Computed values

Calculations on Cr replacing Ge in rutile GeO₂ (charge 0, spin 1, about D2h symmetry, nucleus: Ge with 6 O at 1.88 to 1.92 Å, 3.43 Å from the atom with the most spin, mean of 4 alike) with r2SCAN on HSE06 geometries yield a CQ(⁷³Ge) of 15.4 MHz and a ∫(ρ↑ − ρ↓) dV over the atom's Voronoi cell of 0.002 electrons. Calculations on a pair made of Ge replacing Si and Be replacing Si in 4H-SiC (P6₃mc) (4H polytype, charge -1, spin 1/2, on the hexagonal site of Si and the hexagonal site of Si, about C1 symmetry, nucleus: Ge with 4 C at 1.94 to 1.98 Å, part of the defect, 4.84 Å from the atom with the most spin) with DD-PBE0 on HSE06 geometries yield a CQ(⁷³Ge) of 11.1 MHz and a ∫(ρ↑ − ρ↓) dV over the atom's Voronoi cell of 0.012 electrons.